DFT results

LAK run on ordered W0.5Mo0.5SSe [No. 187], neutral sulfur interstitial, 24-atom cell, μi = μi(pure element) (remark: doubtful: it includes the strain energy of another functional's geometry) finished: formation energy = 4.51 eV
DFT-PBE run on Ga2AlBi3 intermetallic [No. 156], neutral antisite bismuth on the gallium sublattice (site 2 of 2), 24-atom cell, μi = μi(pure element) finished: formation energy = 0.97 eV
DFT-r2SCAN run on Ru2RhNiAl4 intermetallic [No. 25], neutral rhodium vacancy, 32-atom cell, μi = μi(pure element) finished: formation energy = 2.69 eV
PBE+D3(BJ) run on strontium indium phosphide SrIn2P2 [No. 194], neutral lithium interstitial, 30-atom cell, μi = μi(pure element) (remark: doubtful: it includes the strain energy of another functional's geometry) finished: formation energy = -0.07 eV
PET-OMat-S+D3(BJ) (machine-learned potential) run on magnesium zinc sulfide MgZn2S3 [No. 160], neutral sulfur vacancy (next to 1 Mg and 3 Zn), 24-atom cell, μi = μi(pure element) finished: formation energy = 4.08 eV
PW91 run on rhombohedral LiNbO3 [No. 161], neutral lithium vacancy, 40-atom cell, μi = μi(pure element) (remark: doubtful: it includes the strain energy of another functional's geometry) finished: formation energy = 5.19 eV
DFT-PBEsol run on iridium platinum silicide IrPtSi2 [No. 11], neutral iridium vacancy, 32-atom cell, μi = μi(pure element) finished: formation energy = 2.38 eV
DFT-r2SCAN run on silver cadmium aluminum telluride AgCd2AlTe4 [No. 25], neutral tellurium vacancy (next to 2 Al and 2 Cd), 32-atom cell, μi = μi(pure element) finished: formation energy = 3.49 eV
DFT-PBEsol run on tin iridium oxide SnIrO4 [No. 109], neutral oxygen interstitial, 24-atom cell, μi = μi(pure element) finished: formation energy = 2.44 eV
DFT (LDA) run on lanthanum yttrium tantalum oxide LaYTa2O8 [No. 3], neutral tantalum interstitial, 24-atom cell, μi = μi(pure element) (remark: doubtful: it includes the strain energy of another functional's geometry) finished: formation energy = 3.82 eV
DFT (LDA) run on tau-boride Ti3Co20B6, neutral cobalt interstitial, 29-atom cell, μi = μi(pure element) (remark: doubtful: it includes the strain energy of another functional's geometry) finished: formation energy = 1.31 eV
DFT-r2SCAN run on magnesite (MgCO3), neutral oxygen vacancy, 40-atom cell, μi = μi(pure element) finished: formation energy = 5.30 eV
MACE-MPA-0 (machine-learned potential) run on lanthanum rhenium oxide La2ReO5 [No. 85], neutral lithium interstitial, 32-atom cell, μi = μi(pure element) finished: formation energy = -0.40 eV
DFT-PBEsol run on ordered Hf0.125Ti0.875Si [No. 6], neutral titanium vacancy (site 1 of 7), 32-atom cell, μi = μi(pure element) finished: formation energy = 3.59 eV
PET-MAD-S 1.6+D3(BJ) (machine-learned potential) run on hafnium platinum silicide HfPtSi [No. 62], neutral hafnium vacancy, 24-atom cell, μi = μi(pure element) finished: formation energy = 3.79 eV
PET-OMat-S (machine-learned potential) run on copper arsenide Cu2As [No. 129], neutral nitrogen interstitial, 24-atom cell, Cu-rich growth conditions finished: formation energy = 2.21 eV